Formula & System & Theory & Remark & Harmonic wavenumber of the lowest mode in the band [1/cm] & Highest harmonic frequency in the band [1/cm] \\
\hline
amorphous SiO2 with 4.1 OH per nm² & band of the Si-O stretch of OH bonded to Si (mixed with the motion of the slab's own bonds; the lower in wavenumber of 2 such; 2 modes per cell) at the reacting site after the step O-H* + SiH3(NiPr2) → O-SiH3* + HNiPr2, 1.5 nm² cell & r2SCAN+rVV10 & such values missed their lab check in r2SCAN+rVV10; one small patch, and a learned potential made the glass; the product may have lower forms & 925 & 954 \\
H/Si(110) (H-capped everywhere but the reacting site) & band of the antisymmetric C-H stretch of CH3 bonded to Si (2 modes per cell) at the reacting site after the step SiH3CH3(g) → SiH3* + CH3* (at two bonded surface atoms (bare Si and bare Si)), 1.3 nm² surface cell & r2SCAN+rVV10 & the product may have lower forms & 3101 & 3117 \\
Ru(0001) with no preadsorbed species & band of the antisymmetric deformation of CH3 bonded to Ru and Si (mixed with the antisymmetric deformation of CH3 bonded to Si; the higher in wavenumber of 2 such; 2 modes per cell) at the reacting site after the step SiHMe3 → SiMe3* + H*, 1.0 nm² surface cell & r2SCAN+rVV10 & such values missed their lab check in r2SCAN+rVV10; the product may have lower forms & 1421 & 1436 \\
α-Al2O3(0001) (hydroxylated, bridging OH: 15.3 nm⁻²) & band of the C-H stretch of CH bonded to two C and Ru (the lower in wavenumber of 2 such; 3 modes per cell) at the reacting site after the step Ru(chd)(CO)3 → Ru(chd)(CO)2* + CO (chd = 1,3-cyclohexadiene), 1.4 nm² surface cell & r2SCAN+rVV10 & such values missed their lab check in r2SCAN+rVV10; the product may have lower forms & 3109 & 3124 \\